First-principles data

Cd2S2Te3Zn3 [R3m] was studied in Stillinger-Weber (force field), where its elastic constant C44 equals 24.98 GPa, its Poisson's ratio (Voigt–Reuss–Hill average) equals 0.311, its longitudinal wave velocity of the polycrystalline aggregate equals 4.332 km/s, its polycrystalline transverse sound velocity equals 2.270 km/s and its θD from the mean sound velocity equals 252.8 K.
Co3H8O12P2 [P21/c] was studied in r2SCAN, where its net spin moment equals 0.36 Bohr magnetons per atom.
Cu2CrGeSe4 [I-42m] was studied in r2SCAN, where its N(E) within ~0.2 eV of EF equals 0.352 states/eV per atom, its spin polarisation of the electronic states near the Fermi level equals 96.10 % and its maximum spin magnetic moment on a single atom equals 3.731 μ_B.
Within PBEsol, Ru2Sb3 [R-3c] is found to have an enthalpy of formation of -0.11 eV per atom.